Sc4Te4Se in C2/m
functional: r²SCAN
lattice constant a: 13.55 Å
lattice constant b: 4.057 Å
lattice constant c: 10.02 Å